Computed values

## gaseous SiH(OMe)3, name: trimethoxysilane
ωB97M-V without VV10//ωB97X-D3(BJ) results
remark: not checked against measurements
mean static electronic polarisability: 11.0 Å^3

## gas-phase ligand-exchange reaction CrO<sub>2</sub>Cl<sub>2</sub> + Si<sub>2</sub>H<sub>6</sub> → CrH(O)<sub>2</sub>Cl + SiH<sub>3</sub>SiH<sub>2</sub>Cl
ωB97M-V//ωB97X-D3(BJ) results
remark: not checked against measurements
enthalpic barrier at 298 K from infinitely separated reactants along the singlet reaction path: 97.7 kJ mol⁻¹

## vacancy-compensated Sm-doped HfO<sub>2</sub> (monoclinic, P21/c) with 18.8% Sm on cation sites and 4.69% vacancies on O sites, 0 GPa, Hf<sub>26</sub>Sm<sub>6</sub>O<sub>61</sub> quasirandom supercell, single configuration
r²SCAN+rVV10 results
remark: not checked against measurements; 4f levels left out
calculated energy band gap (counting any defect levels): 4.3 eV

## gaseous SiF(NH3), name: amminefluorosilicon
PBE0-D3(BJ)//ωB97X-D3(BJ) results
remark: not checked against measurements
vertical ionisation energy (VIE): 6.20 eV
adiabatic ionization energy (AIE): 6.08 eV
adiabatic EA (anion relaxes to weakly associated fragments): 0.32 eV
VDE of the anion (dissociated into weakly bound fragments): 1.30 eV

## Si (elemental silicon), Al-Al pair (Al<sub>Si</sub>–Al<sub>Si</sub>), lowest-energy structure taken separately for each charge
DFT-r2SCAN results
relaxation volume ΔV<sub>rel</sub> of the 0 charge state: 11.7 Å^3
strain derivative of the formation energy in charge state 0 under tensile biaxial strain in the (001) plane: -90 meV/%
strain sensitivity of the defect formation energy under [110] uniaxial tensile stress, signed minimum over orientations (q = 0): -90 meV/%
strain sensitivity of the defect formation energy under [110] uniaxial tensile stress, signed maximum over orientations (q = 0): 6 meV/%

## H interstitial in amorphous In-Ga-Zn-O (In:Ga:Zn = 5:1:3), q = -1, H–Zn = 1.68 Å, H–In = 1.74 Å, nearest O at 2.44 Å from H
DFT-r2SCAN results
remark: a learned potential made the glass; this method's wavenumbers just missed their lab check
harmonic ν<sub>max</sub> of H: 1974 1/cm
Bader charge of H: -0.40 e

## gaseous Hf(SH), name: (sulfanyl)hafnium
ωB97M-V//ωB97X-D3(BJ) results
remark: the neutral has a lower form
GS spin multiplicity: 2

## amorphous Si<sub>40</sub>O<sub>70</sub> (SiOₓ, x = 1.75), one H2 molecule, at rest in the lowest-energy site of one cell, centered 3.08 Å from the nearest atom of the pristine glass, shortest contact H–O 2.72 Å
r²SCAN+rVV10 results
remark: the glass is a bond-switching model
highest harmonic vibrational wavenumber of the guest in the rigid glass: 4350 1/cm
2nd highest harmonic vibrational wavenumber of the guest in the rigid glass: 250 1/cm
3rd highest harmonic eigenfrequency of the guest with the glass immobilised: 230 1/cm
4th highest harmonic vibrational wavenumber of the guest in the rigid glass: 140 1/cm

## gas-phase ion-pair formation e⁻ + GaMeBr → GaMe⁺ + Br⁻ + e⁻
ωB97M-V//ωB97X-D3(BJ) results
remark: not checked against measurements
thermochemical threshold E<sub>th</sub>(0 K): 6.83 eV

## GaN with 12.5% cation-site Sc doping in the layered-hexagonal (h-BN-type) phase, layers held planar, 0 GPa, Ga<sub>42</sub>Sc<sub>6</sub>N<sub>48</sub> quasirandom supercell, single configuration
HSE06 on r²SCAN+rVV10 geometries results
remark: not checked against measurements
highest occupied level relative to that of the wurtzite phase, aligned at the anions: 0.70 eV
ΔE<sub>c</sub> relative to wurtzite (anion-aligned): -0.02 eV

## Ti in place of one N atom 0.8 Å below the N-terminated ε-TaN(10-11) surface, optimized geometry has Ti off its nominal site
BEEF-vdW on rescaled rev-vdW-DF2 geometries results
remark: the same calculation in rev-vdW-DF2 missed its lab check on pure metals
substitution energy (Ti taken from solid Ti, N returned to gaseous NH3 minus 3/2 H2): 1.84 eV

## Hf<sub>2</sub>Si (dihafnium silicide) (I4/mcm), Si_Hf-V_Hf pair
PBEsol + transition-state theory with r²SCAN vibrations results
remark: the same calculation in r2SCAN missed its lab check on diffusion in compounds
log10 of the defect diffusion coefficient along the c axis in cm²/s at 300 °C: -17.9

## Ca and Si co-doped wurtzite AlN (4.17% and 4.17% of cation sites, respectively), 0 GPa, Al<sub>44</sub>Ca<sub>2</sub>Si<sub>2</sub>N<sub>48</sub> quasirandom supercell, single configuration
DFT-HSE06 results
remark: not checked against measurements
lattice parameter a: 3.124 Å
c: 4.995 Å

## nitrided SiO2 on Si(001), Si atom (bonded to 3 O at 1.62 to 1.65 Å and 1 N at 1.74 Å; 4.4 Å into the amorphous SiO2 from the interface) in a stack
HSE06 ΔSCF results
remark: atoms' shifts narrowly missed their lab check; one small model of the interface; the frozen core made Si's shifts 12% too large in test molecules; includes this model's interface dipole
ΔE<sub>B</sub>(Si 2p) referenced to the average line position inside the silicon: 4.08 eV

## the L12 Al3Sc(111) / 4 atomic planes of W2N (fcc metal with ordered N in half of its octahedral holes)(001) / L12 Al3Sc(111) junction, listed from the bottom up, matched at 3:5:3 surface cells, strained by up to 3.1%, close-packed rows parallel, the two leads twinned
DFT-r2SCAN results
remark: an idealized interface
net QTAIM charge per unit area of the lower Al<sub>3</sub>Sc: 5.7 e/nm²
net sheet charge density of the W<sub>2</sub>N (Bader partitioning): -11.4 e/nm²
net Bader charge per unit area of the upper Al<sub>3</sub>Sc: 5.7 e/nm²

## gas-phase reaction Cu(iPr-amd)2 + H2O → Cu(OH)(iPr-amd) + HiPr-amd, iPr-amd: N,N'-diisopropylacetamidinato
PBE0-D3(BJ)//ωB97M-V results
remark: not checked against measurements; the saddle lies below the separated products; the reactants first form a complex; the barrier from the reactants' complex may be much higher
H<sub>TS</sub> − ΣH(separated reactants) at 298 K, one step: -36.3 kJ mol⁻¹

## gaseous RuOI2, name: diiodooxoruthenium
r²SCAN-D4//ωB97X-D3(BJ) results
remark: not checked against measurements; probably a little low, as the bonds to iodine come out too short
negative-ion vertical detachment energy: 2.87 eV

## amorphous Si<sub>3</sub>N<sub>4</sub>, surface groups: 4.3 NH<sub>2</sub>/nm² + 4.3 NH/nm², reaction N-H* + Hf(OtBu)4 → N-Hf(OtBu)3* + tBuOH (Hf(OtBu)4 = tetrakis(tert-butoxo)hafnium) at a full inhibitor layer of acetic acid (bound by AcOH + NH2* → C2H3O2* + NH3; 4.3 per nm²), 10 Pa gas pressure, 1.16 nm² cell
transition-state theory on optB88-vdW//r²SCAN+rVV10 results
remark: not checked against measurements; from a constrained structure, not a true saddle; its edge-sharing tetrahedra may be unusually reactive; one patch of a glass that a learned potential made; the slab has a lower form; with estimated vibrations
log10 of the reaction probability per impingement at T = 250 °C: -23.1

## Al<sub>2</sub>O<sub>3</sub> layer on the (0001) surface of Al<sub>0.25</sub>Ga<sub>0.75</sub>N, Al atom (bonded to 3 O at 1.71 to 2.20 Å and 1 N at 1.90 Å; 2.5 Å from the defect's centre; 1.0 Å into the amorphous Al2O3 from the interface at the N face (000-1) of Al0.25Ga0.75N) at an O vacancy (charge +2; 1.1 Å into the amorphous Al2O3 from the interface at the N face (000-1) of Al0.25Ga0.75N) in a stack
PBEsol ΔSCF on HSE06 geometries results
remark: atoms' shifts narrowly missed their lab check; one small model of the interface; the glass has partly ordered; includes a wider rearrangement of the stack; the frozen core made Al's shifts 12% off in test molecules; includes this model's interface dipole
Al 2p core-level shift due to final-state screening, measured from the interior average of the Al<sub>0.25</sub>Ga<sub>0.75</sub>N with the defect absent: 0.24 eV

## amorphous Ta<sub>2</sub>O<sub>5</sub> film surface with an areal OH density of 4.7/nm², inhibitor layer of acetic acid (bound by AcOH + OH* → C2H3O2* + H2O), 1.27 nm² of surface per supercell
HSE06-D3(BJ)//r²SCAN+rVV10 results
remark: r2SCAN+rVV10 missed its lab check on layers' densities and losses; one patch of a glass that a learned potential made; the slab has a lower form
number of molecules per unit area at saturation (until sites run out or further molecules gain over 0.9 eV less than the first): 3.9 molecules per nm²

## gaseous AlH(SH)⁺, singlet, cation of: hydrido(sulfanyl)aluminium
ωB97X-D3(BJ) results
zero-point energy: 0.423 eV

## fragmentation pathway [NbOF]⁺ → NbF + [O]⁺ (gas phase)
ωB97M-V//ωB97X-D3(BJ) results
remark: not checked against measurements
fragmentation energy at 0 K: 13.22 eV

## GaAs (gallium(III) arsenide) (F-43m), periodically ordered alloy containing 1 B_Ga per 8 Ga lattice sites, cell formula Ga<sub>7</sub>BAs<sub>8</sub>, SG F-43m, charge 0, shear plane (111), shear direction [11-2], other σ<sub>ij</sub> = 0
DFT-r2SCAN results
remark: on a k-mesh that may miss the band edges
calculated bandgap E<sub>g</sub> under 17.5% shear deformation (lowest empty minus highest filled level, zero when the guest atom adds free electrons or holes): 0.31 eV
calculated bandgap E<sub>g</sub> under 21% shear deformation (lowest empty minus highest filled level, zero when the guest atom adds free electrons or holes): 0.14 eV
calculated bandgap E<sub>g</sub> under 24.5% shear deformation (lowest empty minus highest filled level, zero when the guest atom adds free electrons or holes): 0.00 eV
calculated bandgap E<sub>g</sub> under 28% shear deformation (lowest empty minus highest filled level, zero when the guest atom adds free electrons or holes): 0.00 eV
calculated bandgap E<sub>g</sub> under 31.5% shear deformation (lowest empty minus highest filled level, zero when the guest atom adds free electrons or holes): 0.00 eV
calculated bandgap E<sub>g</sub> under 35% shear deformation (lowest empty minus highest filled level, zero when the guest atom adds free electrons or holes): 0.00 eV

## aqueous-phase [Ir(NH<sub>3</sub>)<sub>3</sub>(H<sub>2</sub>O)<sub>3</sub>]3+, octahedral coordination, spin singlet
B3LYP-D4/C-PCM with no outer waters results
O–H bond length of the H with the most positive partial charge: 0.974 Å
vibrational ZPE: 520.7 kJ mol⁻¹
iridium coordination number (CN): 6

## monoclinic (P21/c) ZrO2 with Bi on 12.5% of the cation sites and compensating vacancies on 3.12% of the O sites, stress-free, one quasi-random Zr28Bi4O62 cell
HSE06 on r²SCAN+rVV10 geometries results
remark: not checked against measurements; the monoclinic phase is strongly distorted
energy difference from the polar Pca2_1 phase, E − E(Pca2_1): -36.9 meV per formula unit

## a free-standing (101) film of 8 cation layers cut from polar orthorhombic (Pca21) Hf0.5Zr0.5O2, polar axis c, Hf and Zr in alternate planes, with 3 × (O replaced by NH) on each face per 37 Å² cell
one-shot HSE06 on r²SCAN+rVV10 orbitals and geometries results
remark: not checked against measurements; it may have no barrier to the lower form; sensitive to the arrangement of H; only metastable; the k-mesh can miss a band edge
electron affinity from the bulk CBM at the positive polar surface: 0.14 eV
E<sub>ea</sub> relative to the bulk conduction-band edge (negatively polarised face): 1.98 eV

## amorphous SiO2 with 4.1 OH per nm², C atom (in a molecule with no bond to the surface; bonded to 3 H and C; one of 3 alike) of intact adsorbed NEt3, coverage 0.69 per nm²
HSE06 ΔSCF on r²SCAN+rVV10 geometries results
remark: not checked against measurements; one small patch, and a learned potential made the glass; the surface is metastable, as it has a lower form; at best metastable, as a reacted form is lower
core-level C 1s binding-energy shift (relative to C bonded to 3 H and C in gaseous NEt3): 0.00 eV

## layered hexagonal (held flat) GaN with La on 16.7% of the cation sites, clamped to the wurtzite phase's (0001) plane at -2% biaxial strain, one quasi-random Ga40La8N48 cell
DFT (LDA) results
remark: the same calculation in HSE06 missed its lab check
calculated energy band gap (counting any defect levels): 1.0 eV

## amorphous Al<sub>2</sub>O<sub>3</sub> film surface with an areal OH density of 7.2/nm², reaction AlMe3 → AlMe2* + Me* (AlMe3 = trimethylaluminium), 1.11 nm² of surface per supercell
r²SCAN+rVV10 results
remark: one patch of a glass that a learned potential made; other bonds change too; the slab has a lower form
Al–O separation at the saddle point for the bond that forms: 3.02 Å
C–Al separation at the saddle point for the bond that forms: 2.42 Å
d<sub>TS</sub>(Al–C) of the bond cleaved in the reaction: 2.07 Å
TS imaginary frequency (lower bound): 78 1/cm

## a Si dangling bond (backed by three N) near the interface of Si3N4 on the polar faces of Al0.25Ga0.75N, 1.0 Å into the amorphous Si3N4 from interface 2, the N face, (000-1), of Al0.25Ga0.75N against Si3N4, total charge 0, reaction: among the atoms of Si• + HCl, a step that breaks N-Si and Si-H and forms N-H and Si-Cl
r²SCAN+rVV10 results
remark: one path at one site in one model; a more direct path may be much lower; not checked against measurements
E<sub>TS</sub> − E<sub>IS</sub>: 1.17 eV

## gas-phase reaction MgCp2(thf) → MgCp2 + THF, thf: tetrahydrofuran
PBE0-D3(BJ) results
reactant Mg-O distance to the leaving group: 2.144 Å
cumulative Wiberg-Mayer bond order of the leaving ligand to the remaining fragment: 0.12
compliance-based force constant of the bond that breaks: 44 N/m
total Bader charge of the departing ligand in the reactant complex: -0.02 e
vertical electronic dissociation energy (unrelaxed fragments): 75 kJ mol⁻¹

## clean TiN(100) surface, dicarbonyl(methylcyclopentadienyl)(nitrosyl)molybdenum adsorbed on a full inhibitor layer of acetic acid (bound by AcOH → C2H3O2* + ½ H2; 5.6 per nm²), 1.78 nm² of surface per supercell
rev-vdW-DF2//r²SCAN+rVV10 results
remark: not checked against measurements; its electronic state is in doubt
energy change on adsorption of the intact molecule (negative if bound): -0.40 eV